DFT results

| Formula | Method | Result |
|---|---|---|
| YZn(110)/AlSb(110) | r2SCAN+rVV10 | closest atomic contact across the interface 2.60 Å; dipole-induced potential shift at the interface -0.62 eV |
| Fm-3m NiSi2(110) on I-42d ZnSiAs2(110) | r2SCAN+rVV10 | closest atomic contact across the interface 2.39 Å; dipole-induced potential shift at the interface 0.23 eV |
| Mg(10-11)/AgScSe2(10-12) | r2SCAN+rVV10 | closest atomic contact across the interface 2.63 Å; dipole-induced potential shift at the interface -0.42 eV |
| Ti5Al2C3(0001)/MoO3(100) | r2SCAN+rVV10 | closest atomic contact across the interface 1.95 Å; dipole-induced potential shift at the interface -1.68 eV |
| NdPt2(111)/As2SO6(001) | r2SCAN+rVV10 | closest atomic contact across the interface 2.22 Å; dipole-induced potential shift at the interface -1.97 eV |
| P63/mmc Ti2AlN(10-10) on P42/mnm GeO2(100) | r2SCAN+rVV10 | closest atomic contact across the interface 1.78 Å; dipole-induced potential shift at the interface -1.62 eV |
| YAg(110)/BaSiO3(001) | r2SCAN+rVV10 | closest atomic contact across the interface 2.17 Å; dipole-induced potential shift at the interface 2.09 eV |
| FeAl3Si2(001)/InN(11-20) | r2SCAN+rVV10 | closest atomic contact across the interface 1.83 Å; dipole-induced potential shift at the interface 0.14 eV |
| Fd-3m MgIn2S4(100) on R-3c LaAlO3(01-12) | r2SCAN+rVV10 | closest atomic contact across the interface 1.95 Å |
| TiTe2(0001)/Bi2O3(11-1) | r2SCAN+rVV10 | closest atomic contact across the interface 3.37 Å; dipole-induced potential shift at the interface 0.14 eV |
| V2AlC(10-10)/MgTe2O5(110) | r2SCAN+rVV10 | closest atomic contact across the interface 1.78 Å; dipole-induced potential shift at the interface -1.80 eV |
| Pm-3m PrHg(110) on F-43m BAs(110) | r2SCAN+rVV10 | closest atomic contact across the interface 2.56 Å; dipole-induced potential shift at the interface -1.76 eV |